Simulation summary

| Compound | Space group | Case | Functional | Result |
|---|---|---|---|---|
| GaTlZnO₄ | R3m, rhombohedral | (101̄0) in-plane biaxial strain of +1.5% | GGA-PBEsol | ΔE vs. the undeformed cell 3.204 meV per atom; direction-averaged in-plane stress σip (positive for tension) 2.937 GPa |
| Al₄TeSSe₂ | - | atomically thin sheet | r²SCAN | calculated band gap 1.82 eV |
| TaHfCo₄Si₄ | Cmmm, orthorhombic | - | RPBE | E_form -0.57 eV/atom |
| AlInZn₂O₅ | P6₃/mmc, hexagonal | (0001) in-plane biaxial strain of -1% | GGA-PBEsol | ΔE vs. the undeformed cell 1.995 meV per atom; direction-averaged in-plane stress σip (positive for tension) -2.882 GPa |
| Cd7ZnS4Te4 | R3m | +3% uniaxial strain along [0001], other dimensions held | PET-OMat-S (machine-learned potential) | ΔE vs. the undeformed cell 6.345 meV per atom; σ_uniaxial (tensile > 0) 2.207 GPa |
| GaIn₃N₄ | Pm, monoclinic | - | MACE-MPA-0+D3(BJ) (machine-learned potential) | volume per atom 14.6 Å^3/atom |
| Ba2RuTaO6 | P4/mmm | - | SevenNet-0 (machine-learned potential) | volume per atom 13.9 Å^3/atom |
| SnGe | P6̄m2, hexagonal | (112̄0) in-plane biaxial strain of +1% | GGA-PBEsol | εzz (z normal to the (112̄0) plane) -0.565 % |